Computed values

Q: What does B2GP-PLYP-D3(BJ)//ωB97X-D3(BJ) give for the gas-phase dissociative electron attachment e⁻ + Ir(iPr-amd)(CO) → Ir(CO) + iPr-amd⁻ (iPr-amd: N,N'-diisopropylacetamidinato) (remark: not checked against measurements)?
A: The thermochemical threshold energy at 0 K is 1.97 eV.

Task: estimate the B2GP-PLYP-D3(BJ)//ωB97X-D3(BJ) result for the gas-phase dissociative electron attachment e⁻ + AlH(SiH3) → Al(SiH3)⁻ + H (remark: not checked against measurements).
Answer: thermochemical threshold energy at 0 K 1.51 eV

Task: estimate the r2SCAN-D4//ωB97X-D3(BJ) result for the gas-phase dissociative ionization e⁻ + NbFCl → NbF + Cl⁺ + 2 e⁻ (remark: not checked against measurements).
Answer: thermochemical threshold energy at 0 K 18.12 eV

Q: What does PBE0-D3(BJ)//ωB97X-D3(BJ) give for dissociative attachment of a free electron to an isolated AsBr molecule producing As and Br⁻ (remark: not checked against measurements)?
A: The thermochemical threshold energy at 0 K is -0.52 eV.

Task: estimate the B2GP-PLYP-D3(BJ)//ωB97X-D3(BJ) result for the gas-phase dissociative ionization e⁻ + Si(OH)2(OEt)2 → Si(OH)(OEt)2 + OH⁺ + 2 e⁻ (remark: not checked against measurements).
Answer: thermochemical threshold energy at 0 K 18.76 eV

Task: estimate the B2GP-PLYP-D3(BJ)//ωB97X-D3(BJ) result for the gas-phase dissociative electron attachment e⁻ + Nb(NtBu)F3 → Nb(NtBu)F2⁻ + F (remark: not checked against measurements).
Answer: thermochemical threshold energy at 0 K 5.00 eV

Q: What does CCSD(T)//ωB97X-D3(BJ) give for the gas-phase dissociative ionization e⁻ + 4-ClC6H4NH2 → C6H6N (SMILES Nc1cc[c]cc1) + Cl⁺ + 2 e⁻ (parent molecule: 4-chloroaniline)?
A: The thermochemical threshold energy at 0 K is 17.05 eV.

Task: estimate the B2GP-PLYP-D3(BJ)//ωB97X-D3(BJ) result for the gas-phase ion-pair formation e⁻ + HfCp(OH)2 → HfCp(OH)⁺ + OH⁻ + e⁻ (remark: not checked against measurements).
Answer: thermochemical threshold energy at 0 K 9.84 eV

Q: What does CCSD(T)//ωB97X-D3(BJ) give for the gas-phase DEA channel AlCl(OH2) + e⁻ → Al(OH2)⁻ (rearranged) + Cl (remark: not checked against measurements)?
A: The thermochemical threshold energy at 0 K is 2.29 eV.

Task: estimate the B2GP-PLYP-D3(BJ)//ωB97X-D3(BJ) result for the gas-phase dissociative ionization e⁻ + Ir(NMe2) → Ir + NMe2⁺ + 2 e⁻ (remark: not checked against measurements; a ground state's spin is unsure; the ion is taken intact, though it has a lower isomer).
Answer: thermochemical threshold energy at 0 K 11.75 eV

Q: What does r2SCAN-D4//ωB97X-D3(BJ) give for the gas-phase dissociative electron attachment e⁻ + MgF(OH) → Mg(OH) + F⁻ (remark: not checked against measurements)?
A: The thermochemical threshold energy at 0 K is 2.62 eV.

Q: What does r2SCAN-D4//ωB97X-D3(BJ) give for the gas-phase dissociative electron attachment e⁻ + SiHEt → SiEt + H⁻ (remark: not checked against measurements)?
A: The thermochemical threshold energy at 0 K is 2.44 eV.

Task: estimate the ωB97M-V//ωB97X-D3(BJ) result for the gas-phase dissociative ionization e⁻ + AlCl(OSiMe3) → Al(OSiMe3)⁺ + Cl + 2 e⁻ (remark: not checked against measurements).
Answer: thermochemical threshold energy at 0 K 11.48 eV

Q: What does CCSD(T)//ωB97X-D3(BJ) give for the reaction AgCl(PH3)(g) + e⁻ → Ag(PH3)⁻(g, weakly bound fragment complex) + Cl(g) (remark: not checked against measurements)?
A: The thermochemical threshold energy at 0 K is 3.05 eV.

Q: What does CCSD(T)//ωB97X-D3(BJ) give for the gas-phase EI fragmentation pathway PFBr2 + e⁻ → PFBr + Br⁺ + 2e⁻ (remark: not checked against measurements)?
A: The thermochemical threshold energy at 0 K is 14.39 eV.

Q: What does PBE0-D3(BJ)//ωB97X-D3(BJ) give for the Mg(NCO)⁻ + Cl dissociation channel of electron attachment to an isolated MgCl(NCO) molecule (remark: not checked against measurements)?
A: The thermochemical threshold energy at 0 K is 3.05 eV.

Task: estimate the PBE0-D3(BJ)//ωB97X-D3(BJ) result for the gas-phase dissociative ionization e⁻ + GaH(OEt) → GaH + OEt⁺ (rearranged) + 2 e⁻ (remark: not checked against measurements).
Answer: thermochemical threshold energy at 0 K 8.64 eV

Task: estimate the B2GP-PLYP-D3(BJ)//ωB97X-D3(BJ) result for O⁻ formation from gaseous MoO2FCl by electron-induced ion-pair dissociation, leaving MoOFCl⁺ (remark: not checked against measurements).
Answer: thermochemical threshold energy at 0 K 14.34 eV

Q: What does r2SCAN-D4//ωB97X-D3(BJ) give for the ionizing electron–Ir(SiH3)(CO) collision producing Ir(CO) + SiH3⁺ + 2e in the gas phase (remark: not checked against measurements; includes a large, rough spin-orbit shift)?
A: The thermochemical threshold energy at 0 K is 11.19 eV.

Task: estimate the B2GP-PLYP-D3(BJ)//ωB97X-D3(BJ) result for the gas-phase dissociative ionization e⁻ + ScH(NHMe)2 → ScH(NHMe) + NHMe⁺ (rearranged) + 2 e⁻ (remark: not checked against measurements).
Answer: thermochemical threshold energy at 0 K 10.09 eV

Task: estimate the CCSD(T)//ωB97X-D3(BJ) result for electron attachment to an isolated GeF(OH)3 molecule with dissociation into neutral GeF(OH)2 and the OH⁻ anion (remark: not checked against measurements).
Answer: thermochemical threshold energy at 0 K 2.81 eV

Q: What does r2SCAN-D4//ωB97X-D3(BJ) give for the gas-phase dissociative ionization e⁻ + SnMe3(NC4H8) → SnMe3⁺ + NC4H8 + 2 e⁻ (ligand: pyrrolidino) (remark: not checked against measurements)?
A: The thermochemical threshold energy at 0 K is 8.78 eV.

Q: What does B2GP-PLYP-D3(BJ)//ωB97X-D3(BJ) give for the polar dissociation of an isolated SnH3(NCO) molecule to SnH3⁺ and NCO⁻ by electron impact (remark: not checked against measurements)?
A: The thermochemical threshold energy at 0 K is 7.99 eV.

Q: What does CCSD(T)//ωB97X-D3(BJ) give for the gas-phase dissociative ionization e⁻ + GaCl3(PH3) → GaCl2(PH3) + Cl⁺ + 2 e⁻ (remark: not checked against measurements)?
A: The thermochemical threshold energy at 0 K is 17.30 eV.

Q: What does ωB97M-V//ωB97X-D3(BJ) give for the ionizing electron–Mo(CO)4(PF3) collision producing Mo(CO)4 + PF3⁺ + 2e in the gas phase (remark: not checked against measurements)?
A: The thermochemical threshold energy at 0 K is 12.88 eV.

Q: What does CCSD(T)//ωB97X-D3(BJ) give for the gas-phase ion-pair formation e⁻ + InMe2(AsH3) → InMe(AsH3)⁺ + CH3⁻ + e⁻ (remark: not checked against measurements)?
A: The thermochemical threshold energy at 0 K is 8.03 eV.

Task: estimate the ωB97M-V//ωB97X-D3(BJ) result for the gas-phase ion-pair formation e⁻ + SiF3(OSiMe3) → SiF2(OSiMe3)⁺ (rearranged) + F⁻ + e⁻ (remark: not checked against measurements).
Answer: thermochemical threshold energy at 0 K 9.54 eV

Task: estimate the r2SCAN-D4//ωB97X-D3(BJ) result for e + SeO2Br → O + SeOBr+ + 2e (dissociative ionization, gas phase) (remark: not checked against measurements).
Answer: thermochemical threshold energy at 0 K 12.06 eV

Q: What does ωB97M-V//ωB97X-D3(BJ) give for the gas-phase ion-pair formation e⁻ + MoMe2 → MoMe⁺ + CH3⁻ + e⁻ (remark: not checked against measurements)?
A: The thermochemical threshold energy at 0 K is 9.46 eV.

Q: What does ωB97M-V//ωB97X-D3(BJ) give for the gas-phase EI fragmentation pathway GeClI2 + e⁻ → GeClI + I⁺ + 2e⁻ (remark: not checked against measurements)?
A: The thermochemical threshold energy at 0 K is 11.14 eV.

Q: What does B2GP-PLYP-D3(BJ)//ωB97X-D3(BJ) give for e + Si(O)H(OH) → O + SiH(OH)+ + 2e (dissociative ionization, gas phase) (remark: not checked against measurements)?
A: The thermochemical threshold energy at 0 K is 14.90 eV.

Task: estimate the ωB97M-V//ωB97X-D3(BJ) result for the electron-induced breakup of a free Ga(NCO) molecule into atomic gallium, the NCO⁺ cation and 2 outgoing electrons (remark: not checked against measurements).
Answer: thermochemical threshold energy at 0 K 16.27 eV